Simulation summary

Formula	Symmetry	System	Functional	Remark	Result
monoclinic indium tantalate	-	-	LDA	-	calculated largest energy gap near the Fermi level 3.427 eV; calculated HOMO-LUMO gap 3.427 eV
HfTiSSe3	-	neutral S vacancy in a sheet, 36-atom cell	HSE06	-	calculated largest energy gap near the Fermi level 0.966 eV; calculated HOMO-LUMO gap 0.150 eV
Ag2SiSe3	P21/c	Cl substituting for Se (4-fold site), 1 in 12	PBEsol	-	calculated largest energy gap near the Fermi level 0.573 eV; calculated HOMO-LUMO gap 0.000 eV
orthorhombic osmium tetrachloride (OsCl<sub>4</sub>)	Cmmm	Bi<sub>Os</sub>, 1 in 6	HSE06+D3(BJ)	doubtful	calculated largest energy gap near the Fermi level 0.541 eV
monoclinic LaLuNb<sub>2</sub>O<sub>8</sub> (lanthanum lutetium niobium oxide)	P2	Cl<sub>O</sub> (site 1 of 4), 1 in 16	PBEsol	doubtful: the cells may differ in a second way, such as a distortion that only some of them made, so their differences needn't come from the stated change	calculated largest energy gap near the Fermi level 3.072 eV; calculated HOMO-LUMO gap 0.038 eV
triclinic Mg<sub>2</sub>Pb<sub>4</sub>S<sub>3</sub>Se<sub>3</sub>	P1	Cl<sub>S</sub> (site 2 of 3), 1 in 6	HSE06	-	calculated largest energy gap near the Fermi level 0.964 eV; calculated HOMO-LUMO gap 0.000 eV
triclinic KAuHgS<sub>2</sub> (potassium gold mercury sulfide)	P-1	V<sub>S</sub><sup>0</sup> (site 1 of 2), 30-atom cell	HSE06	-	calculated largest energy gap near the Fermi level 2.192 eV; calculated HOMO-LUMO gap 2.192 eV
Pb6S4SeTe	Cm	Br substituting for S (site 4 of 4), 1 in 12	mBEEF	-	calculated largest energy gap near the Fermi level 0.866 eV; calculated HOMO-LUMO gap 0.000 eV